First-principles data

## tetragonal AlCaGaZn2 [I-4m2, tetragonal]
r2SCAN results
volume-normalized absorption cross section of a small nanosphere in water (400–700 nm): 13 μm²/μm³
volume-normalized absorption cross section of a small nanosphere in water (700–1350 nm): 7.3 μm²/μm³